Computed values

compound	method	result
Al-doped 4H-SiC (N_Al = 10^17.9 cm⁻³, T_growth = 1200 °C, anion share = 1)	HSE06 defect energies in mass action	log₁₀(p/cm⁻³) 16.98; dopant chemical potential relative to saturation -0.373 eV
ZnTe doped to 10^19 cm⁻³ with phosphorus and grown at 1000 °C with the anion chemical potential a fraction 0.1 of the way from the anion-poor to the anion-rich limit	HSE (33% exact exchange) defect energies in mass action	log₁₀(p/cm⁻³) 18.98; log₁₀ of the concentration of compensating charges in cm⁻³ 17.49; base-10 logarithm of the equilibrium solubility in cm⁻³ 19.72; dopant chemical potential relative to saturation -0.328 eV
10^20.22 cm⁻³ Ga-doped germanium grown at a temperature of 900 °C	r2SCAN	log₁₀(p/cm⁻³) 20.22; base-10 logarithm of the equilibrium solubility in cm⁻³ 20.94; dopant chemical potential relative to saturation -0.604 eV